DFT results

BN, boron recoil atom, hexagonal BN structure, bonded to 3 N, 192-atom cell at 0 K, at r2SCAN+rVV10's lattice, kicked about 3° off [0001], 88° from pointing at a bonded neighbour, on a line that passes 0.2 Å from the N atom 3.2 Å ahead by r²SCAN molecular dynamics → maximum kinetic energy of any atom other than the PKA at a recoil energy of 11.9 eV 1.4 eV, maximum kinetic energy of any atom other than the PKA at a recoil energy of 14.3 eV 1.5 eV, maximum kinetic energy of any atom other than the PKA at a recoil energy of 17.2 eV 1.5 eV, maximum kinetic energy of any atom other than the PKA at a recoil energy of 20.6 eV 1.8 eV, maximum kinetic energy of any atom other than the PKA at a recoil energy of 24.8 eV 4.7 eV, maximum kinetic energy of any atom other than the PKA at a recoil energy of 29.7 eV 8.9 eV